HSEsol predicts that WBaNF5 (P21, No. 4) has a calculated band gap of 4.29 eV.
r²SCAN gives Pt2HfO6 (Pmn21) a lattice thermal conductivity in its best direction at 300 K by the Boltzmann equation in r2SCAN of 45.44 W/(m K) and a ratio of the lattice thermal conductivity to the linear expansion at 300 K in r2SCAN of 7.71 MW/m.
r²SCAN+rVV10, from the Fermi surface predicts that PdIn (P63/mmc) has a mean plasma frequency of 7.14 eV.
Boltzmann equation in the hybrid HSE06 predicts that Cs2RbGaOS2 (P21/c) has a share of the lattice thermal conductivity that is tunnelling between modes at 300 K by the Boltzmann equation in HSE06 of 39.32 %, a ratio of the best direction's lattice thermal conductivity to the worst's at 300 K by the Boltzmann equation in HSE06 of 1.17, a lattice thermal conductivity in its worst direction at 300 K by the Boltzmann equation in HSE06 of 0.33 W/(m K), a mean width of the phonons, as a share of their frequency, at 300 K by the Boltzmann equation in HSE06 of 6.55 % and a mean lattice thermal conductivity in HSE06 at 300 K of 0.36 W/(m K).
r²SCAN+D4 predicts that Zr3Te4 (P-3m1, No. 164) has a formation energy of -0.99 eV per atom.
r²SCAN predicts that Sc2GeTe (R-3m, No. 166) has a density of 5.15 g/cm³, an energy above competing phases of 20 meV/atom, a cohesive energy of 4.73 eV/atom and a states at Fermi level of 0.13 per eV per atom.
r²SCAN+rVV10 predicts that monoclinic cesium tetraiodocadmate (P21/m, No. 11) has a shear modulus of 4 GPa and a Young's modulus of 11 GPa.
r²SCAN predicts that ordered Ga0.5Al0.5Bi (P-4m2, No. 115) has a formation energy of -0.01 eV per atom.